First-principles data

monoclinic HfO2 (P21/c), Br on O's site, charge 0, spin 1/2, on the O site with 3 Hf at a mean 2.08 Å, about C1 symmetry, nucleus: Hf with 6 O at 2.08 to 2.24 Å and 1 Br at 2.49 Å, with the most spin by PBEsol on HSE06 geometries => Voronoi spin population of the atom 0.283 electrons
hexagonal La2O3 (P-3m1), substitutional Sn on the La site, charge 0, spin 1/2, about C3v symmetry, nucleus: La with 7 O at 2.38 to 2.76 Å, 5.33 Å from the atom with the most spin, mean of 3 alike by r2SCAN on HSE06 geometries (remark: this charge is never the stable one) => Voronoi spin population of the atom 0.000 electrons
wurtzite AlN (P63mc), vacancy–Mg complex (V(N)–Mg(Al)), charge -1, spin 1/2, about Cs symmetry, nucleus: Al with 4 N at 1.88 to 1.89 Å, 3.04 Å from the atom with the most spin by DD-PBE0 on HSE06 geometries => Voronoi spin population of the atom 0.009 electrons
4H-CSi, substitutional vanadium on the Si site adjacent to substitutional F on the C site, 4H polytype, charge +1, spin 3/2, on the hexagonal site of C and the quasi-cubic site of Si, about C1 symmetry, nucleus: Si with 4 C at 1.85 to 1.89 Å, 3.16 Å from the atom with the most spin by PBEsol on HSE06 geometries (remark: this charge is never the stable one; a state with opposed spins is lower; the ground state is unsure) => Voronoi spin population of the atom 0.018 electrons
wurtzite GaN, F–Mn complex (F(i)–Mn(Ga)), charge 0, spin 3/2, about Cs symmetry, nucleus: Mn with 1 F at 1.82 Å and 4 N at 1.92 to 2.02 Å, part of the defect and with the most spin by r2SCAN on HSE06 geometries => Voronoi spin population of the atom 3.022 electrons
HfO4Zr (Pc), Y–C complex (Y(Zr)–C(O)), polar orthorhombic phase, Hf and Zr in alternate (001) planes, charge +2, spin 1/2, on the O site with 2 Hf and 2 Zr at a mean 2.19 Å, about C1 symmetry, nucleus: Hf with 7 O at 2.03 to 2.27 Å, 3.23 Å from the atom with the most spin by DD-PBE0 on HSE06 geometries => Voronoi spin population of the atom 0.012 electrons
rutile SnO2 (P42/mnm), W on Sn's site, charge +1, spin 1/2, about D2h symmetry, nucleus: Sn with 6 O at 2.06 to 2.11 Å, 3.73 Å from the atom with the most spin, mean of 4 alike by HSE06 (remark: sensitive to the k-mesh) => Voronoi spin population of the atom 0.005 electrons, PAW-sphere s spin population of the atom 0.004 electrons, atomic p spin population ρ_p (PAW sphere) 0.002 electrons, d-orbital spin population in the atom's PAW sphere 0.001 electrons
diamond cubic Si (Fd-3m), Bi on Si's site next to Te on Si's site, charge 0, spin 1/2, about C3v symmetry, nucleus: Si with 3 Si at 2.33 to 2.34 Å and 1 Te at 2.58 Å, with the most spin, mean of 3 alike by r2SCAN on HSE06 geometries (remark: probably depends on the cell's size) => Voronoi spin population of the atom 0.092 electrons
monoclinic ZrO2 (P21/c), La on Zr's site next to Ta on Zr's site, charge -1, spin 1/2, about C1 symmetry, nucleus: Zr with 7 O at 2.05 to 2.27 Å, 3.41 Å from the atom with the most spin by PBEsol on HSE06 geometries => Voronoi spin population of the atom 0.019 electrons
zinc-blende AsGa (F-43m), substitutional Au on the Ga site, charge +1, spin 3/2, about C3v symmetry, nucleus: As with 3 Ga at 2.45 to 2.46 Å and 1 Au at 2.52 Å, 2.52 Å from the atom with the most spin, mean of 3 alike by r2SCAN on HSE06 geometries (remark: the ground state is unsure) => Voronoi spin population of the atom 0.253 electrons
beta-Ga2O3 (C2/m), Li on Ga's site next to Ti on Ga's site, charge +1, spin 1, on the Ga site with 4 O at a mean 1.84 Å and the Ga site with 6 O at a mean 2.00 Å, about C1 symmetry, nucleus: Ga with 4 O at 1.82 to 1.89 Å, 1.89 Å from the atom with the most spin by PBEsol on HSE06 geometries => Voronoi spin population of the atom -0.004 electrons
β-Si3N4 (P63/m), Pb on Si's site, charge -1, spin 1/2, about Cs symmetry, nucleus: Si with 4 N at 1.70 to 1.73 Å, 5.89 Å from the atom with the most spin, mean of 2 alike by DD-PBE0 on HSE06 geometries (remark: this charge is never the stable one) => Voronoi spin population of the atom 0.003 electrons
theta-Al2O3 (C2/m), Si on Al's site next to interstitial H, charge +1, spin 1/2, on the Al site with 4 O at a mean 1.77 Å, about C1 symmetry, nucleus: Si with 4 O at 1.66 to 1.70 Å, part of the defect, 1.92 Å from the atom with the most spin by HSE06 (remark: this charge is never the stable one) => Voronoi spin population of the atom 0.051 electrons, PAW-sphere s spin population of the atom 0.003 electrons, atomic p spin population ρ_p (PAW sphere) 0.020 electrons, d-orbital spin population in the atom's PAW sphere 0.021 electrons
cubic Y2O3 (Ia-3), N on O's site next to a vacancy of O, charge 0, spin 1/2, about C1 symmetry, nucleus: Y with 4 O at 2.20 to 2.34 Å and 1 N at 2.25 Å, 4.25 Å from the atom with the most spin by PBEsol on HSE06 geometries => Voronoi spin population of the atom 0.165 electrons
tetragonal HfO4Si (I41/amd), H–Y complex (H(i)–Y(Hf)), charge -1, spin 1/2, about C1 symmetry, nucleus: Y with 8 O at 2.22 to 2.41 Å and 1 H at 2.71 Å, part of the defect, 2.71 Å from the atom with the most spin by r2SCAN on HSE06 geometries (remark: this charge is never the stable one) => Voronoi spin population of the atom -0.004 electrons
rutile O2Ti, substitutional Ta on the Ti site, charge 0, spin 1/2, about C2v symmetry, nucleus: Ti with 6 O at 1.86 to 2.03 Å, 2.86 Å from the atom with the most spin, the lower in isotropic coupling's size of 2 such by HSE06 (remark: the defect's images may have set the spin's place) => Voronoi spin population of the atom 0.070 electrons, PAW-sphere s spin population of the atom 0.001 electrons, d-orbital spin population in the atom's PAW sphere 0.070 electrons
alpha-quartz SiO2 (P3221), Ge on Si's site next to interstitial Cu, charge 0, spin 1/2, about C1 symmetry, nucleus: O with 2 Si at 1.65 to 1.66 Å and 1 Cu at 1.98 Å, 1.98 Å from the atom with the most spin by r2SCAN on HSE06 geometries (remark: this charge is never the stable one) => Voronoi spin population of the atom 0.021 electrons
C (Fd-3m), Pt on C's site, charge +1, spin 1/2, about C3v symmetry, nucleus: C with 3 C at 1.49 to 1.52 Å and 1 Pt at 1.86 Å, 3.12 Å from the atom with the most spin, mean of 3 alike by r2SCAN on HSE06 geometries => Voronoi spin population of the atom 0.037 electrons
cubic MgO (Fm-3m), vacancy–Ti complex (V(O)–Ti(Mg)), charge 0, spin 1, about C4v symmetry, nucleus: Ti with 5 O at 2.14 to 2.27 Å, part of the defect and with the most spin by DD-PBE0 on HSE06 geometries => Voronoi spin population of the atom 1.675 electrons
ZB InP, substitutional Si on the P site, charge 0, spin 1/2, about Cs symmetry, nucleus: In with 1 Si at 2.55 Å and 3 P at 2.57 Å, 2.55 Å from the atom with the most spin by r2SCAN on HSE06 geometries (remark: sensitive to the k-mesh) => Voronoi spin population of the atom -0.002 electrons
zinc-blende SiGe (F-43m), interstitial vanadium (V, which isn't a vacancy), an ordered alloy, charge +1, spin 2, about Td symmetry, nucleus: Si with 4 Ge at 2.38 to 2.46 Å and 1 V at 2.51 Å, 2.51 Å from the atom with the most spin, mean of 4 alike by DD-PBE0 on HSE06 geometries (remark: the ground state is unsure; a mean over unlike nuclei or directions) => Voronoi spin population of the atom 0.095 electrons
cubic GaP, H–N complex (H(i)–N(P)), charge 0, spin 1/2, about C3v symmetry, nucleus: P with 4 Ga at 2.33 to 2.36 Å, 2.33 Å from the atom with the most spin, mean of 3 alike by r2SCAN on HSE06 geometries => Voronoi spin population of the atom 0.050 electrons
diamond-cubic Ge (Fd-3m), H–vacancy complex (H(i)–V(Ge)), at the measured lattice, charge -2, spin 1/2, about Cs symmetry, nucleus: Ge with 3 Ge at 2.47 to 2.54 Å and 1 H at 2.64 Å, with the most spin, mean of 2 alike by HSE06 (remark: probably depends on the cell's size; sensitive to the k-mesh) => Voronoi spin population of the atom 0.159 electrons, PAW-sphere s spin population of the atom 0.046 electrons, atomic p spin population ρ_p (PAW sphere) 0.065 electrons
Si2N2O (Cmc21), Mn on Si's site, charge +1, spin 1, about C1 symmetry, nucleus: Mn with 1 O at 1.68 Å and 3 N at 1.75 to 1.76 Å, part of the defect and with the most spin by DD-PBE0 on HSE06 geometries => Voronoi spin population of the atom 2.010 electrons